DFT results

DFT-r2SCAN predicts that a (100) film of InGaO3 (about 13 Å thick (on the ordered crystal's own axes), with Sc for the outermost In) has an electron affinity of 3.67 eV. DFT-PBE predicts that the (010) ordered Sn0.2Ge0.8S0.2Te0.8 surface (space group Cm) (8.4 Å slab) has an electron affinity of 4.00 eV. vdW-DF-cx predicts that the (010) face of Na2SeO4 (sodium selenate) (space group Fddd) (5.2 Å slab) has an electron affinity of 2.97 eV. rev-vdW-DF2 gives a sheet of ε-GaTe (space group P-6m2) (3 layers) an electron affinity of 4.31 eV. HSEsol predicts that a Sn_Se⁰ center (next to 1 Ge and 2 Sn) in a sheet of Sn2GeSe6 (supercell of 27 atoms) (remark: doubtful) has an electron affinity of 4.63 eV. DFT-PBEsol predicts that a (10-10) slab of ZnTe (zinc telluride) (~7 Å thick, outermost Te replaced by O) has an electron affinity of 4.35 eV. rev-vdW-DF2 predicts that a freestanding sheet of hexagonal GST124 (1-layer slab) has an electron affinity of 4.30 eV. PBE+D3(BJ) predicts that a freestanding sheet of 1T-platinum diselenide (space group P-3m1) (2-layer stack) has an electron affinity of 4.60 eV. DFT-r2SCAN gives the (100) CdPbSe2 surface (space group Pmn21) (4.0 Å slab) an electron affinity of 3.98 eV. DFT (LDA) gives a freestanding sheet of MoSTe (space group P63mc) (1-layer slab) (remark: doubtful) an electron affinity of 3.58 eV. HSE06@PBE gives the (10-10) AlGaInAs3 surface (space group P63mc) (3.5 Å slab) an electron affinity of 3.25 eV. DFT (LDA) gives the (100) surface of Ge5Si (space group I-4m2) (6.1 Å film, hydrogen-capped) an electron affinity of 3.46 eV. DFT (LDA) gives a freestanding sheet of CuTe2Cl (space group P21/c) (1-layer slab) an electron affinity of 4.42 eV. DFT-PBE predicts that the (100) ordered InSb0.5As0.5 surface (space group P-4m2) (6.8 Å slab) has an electron affinity of 4.33 eV. HSE06@PBE gives the (0001) β-germanium nitride surface (space group P63/m) (4.7 Å slab) an electron affinity of 5.68 eV. DFT-PBE gives the (110) half-Heusler BiCoZr surface (11.0 Å slab) an electron affinity of 3.84 eV.